{"formula": "Ca2SrHf2O7", "sg": "I4/mmm", "xc": "PBEsol", "lowest optical phonon at the zone centre (negative if imaginary) [cm⁻¹]": -117.2, "mean electronic relative permittivity": 4.294, "long-wavelength refractive index (mean over directions)": 2.072, "birefringence (extraordinary less ordinary index)": 0.032}
{"formula": "tetragonal Ti3CN2", "sg": "I4/mmm", "xc": "vdW-DF-C09", "remark": "doubtful: it includes the strain energy of another functional's geometry", "formation energy [eV/atom]": -1.88}
{"formula": "YInSe2", "sg": "R3m", "xc": "RPA@r2SCAN", "formation energy [eV/atom]": -1.50}
{"formula": "cubic Nb3AuN", "sg": "Pm-3m", "xc": "r2SCAN", "lattice constant a [Å]": 4.241, "density [g/cm³]": 10.66, "mean distance to the nearest neighbour [Å]": 2.296}